Simulation summary

| Formula | Functional | Remark | Thermochemical reaction threshold ΔE(0 K) [eV] |
|---|---|---|---|
| gas-phase dissociative ionization e⁻ + BCl(NMe3) → B(NMe3) + Cl⁺ + 2 e⁻ | B2GP-PLYP-D3(BJ)//ωB97X-D3(BJ) | not checked against measurements | 17.67 |
| dissociation of an isolated InCl2I molecule into InClI and Cl⁻ upon capture of a free electron | r2SCAN-D4//ωB97X-D3(BJ) | not checked against measurements | 0.00 |
| gas-phase reaction e + AlH(NCO) → NCO⁺ + AlH + 2e | r2SCAN-D4//ωB97X-D3(BJ) | not checked against measurements | 15.79 |
| reaction BCl(OH)2(g) + e⁻ → B(OH)2⁺(g) + Cl(g) + 2e⁻ | PBE0-D3(BJ)//ωB97X-D3(BJ) | not checked against measurements | 12.00 |